Simulation summary

| crystal | symmetry | case | functional | calculated band-gap energy [eV] | measured |
|---|---|---|---|---|---|
| ScGaN2 | P3m1 | (11-20) surface, 6.7 Å film | HSE03 | 2.7 | - |
| ordered GaSb0.75As0.25 | P-43m | - | SCAN | 0.0 | GaSb0.75As0.25 (alloy, F-43m): band gap 0.68 eV (polycrystal, 300 K, optical) |
| diindium pentatelluride | Cmc2_1 | sheet, 2-layer | PBE0@PBE | 2.2 | - |
| C3NbTa2 | Immm | (001) surface plane, 9.4 Å slab | DFT (PBE) | 0.0 | - |